Calculated properties

scandium nickel aluminum nitride (ScNiAlN) [No. 129], (101) slab, 9.4 Å film / r2SCAN / surface energy per unit area 1.6 J/m²
VW3Cr4 [P4/mmm], (110) surface, 4.2 Å film / PBEsol / surface energy per unit area 3.4 J/m²
U-Ir compound UIr3 [No. 221], (111) slab, 4.6 Å film / PBEsol / surface energy per unit area 2.4 J/m²
Mg2Pd2In3 [C2/m], (100) surface, 13.7 Å film / PBEsol / surface energy per unit area 1.0 J/m²
Co-Ni-Cu compound CoNi2Cu [No. 166], (11-20) slab, 4.9 Å film / r²SCAN+rVV10 / surface energy per unit area 2.7 J/m²
yttrium aluminum nitride (Y6Al2N) [No. 225], (111) slab, 5.5 Å film / PBEsol / surface energy per unit area 1.1 J/m²
magnesium mercury zinc telluride (MgHg2ZnTe4) [No. 160], (11-20) slab, 9.0 Å film / PBEsol / surface energy per unit area 0.2 J/m²
Co-Pt-Cu compound Co3PtCu3 [No. 160], (11-20) slab, 6.4 Å film / r2SCAN / surface energy per unit area 1.9 J/m²
Sc-Ni-Zn compound Sc3NiZn2 [No. 65], (010) slab, 13.7 Å film / rVV10 (remark: doubtful: it includes the strain energy of another functional's geometry) / surface energy per unit area 1.5 J/m²
Zr2Ge [I4/mmm], (100) surface, 7.8 Å film / r²SCAN+rVV10 / surface energy per unit area 2.1 J/m²
cadmium germanium nitride (CdGeN2) [No. 122], (110) slab, 5.2 Å film / vdW-DF-C09 (remark: doubtful: it includes the strain energy of another functional's geometry) / surface energy per unit area 1.9 J/m²
AuAg2SiSe4 [I-42m], (100) surface, 8.7 Å film / PET-MAD-S 1.6 (machine-learned potential) / surface energy per unit area 0.3 J/m²
SrCa2MgAu4 [R-3m], (10-10) surface, 7.2 Å film / HSE06 (remark: doubtful: it includes the strain energy of another functional's geometry) / surface energy per unit area 0.7 J/m²
Al2 O7 Si2 [No. 12], (010) slab, 12.2 Å film / vdW-DF3-opt2 (remark: doubtful: it includes the strain energy of another functional's geometry) / surface energy per unit area 1.4 J/m²
potassium palladium hydride (KPdH) [No. 63], (100) slab, 13.6 Å film / MACE-MPA-0 (machine-learned potential) / surface energy per unit area 0.3 J/m²
LaRh2P2 [P4/nmm], (100) surface, 10.4 Å film / PBEsol / surface energy per unit area 1.3 J/m²